{"compound": "unsupported ML h-BN", "system": "one impact of a neutral 25 eV Ne atom, incident along the normal, on a line that passes 0.71 Å from B at the top and 0.73 Å from N at the top, slab at 0 K", "method": "r2SCAN molecular dynamics", "remark": "not checked against measurements; one trajectory, not a mean", "number of the slab's bonds left broken": 0.00}
{"compound": "initially bare Cu(111), after adding 9.1 Cl per nm²", "system": "one impact of a neutral 15 eV Ar atom, incident along the normal, aimed at a point 0.1 Å from the highest atom, which is Cl, on a line that passes 0.11 Å from Cl 1.6 Å above the top and 1.10 Å from Cu 0.4 Å below the top, slab at 0 K", "method": "r2SCAN molecular dynamics", "remark": "not checked against measurements; the adsorbed layer starts crowded, so much of this may come from its strain's release; one trajectory, not a mean", "number of the slab's bonds left broken": 0.00}
{"compound": "restructured amorphous Si₃N₄ with fluorine and NH", "system": "one impact of a neutral 25 eV H atom, perpendicular incidence, target point 0.1 Å from the highest Si, line 0.69 Å from F lying 0.6 Å above the top and 0.10 Å from Si lying 0.8 Å below the top, substrate at 0 K", "method": "r2SCAN molecular dynamics", "remark": "not checked against measurements; one trajectory, not a mean; a learned potential made the glass", "number of the slab's bonds left broken": 0.00}